Calculated properties

With DFT (PBEsol), we obtain for the Ti5Ga2(012) surface (Imma) a surface energy γ of 2.10 J/m^2.